Simulation summary

C24H30B2N2O2 (#2)
functional: r2SCAN+rVV10
elastic modulus c45: -0.3 GPa
elastic modulus c46: 1.0 GPa
elastic modulus c56: -0.2 GPa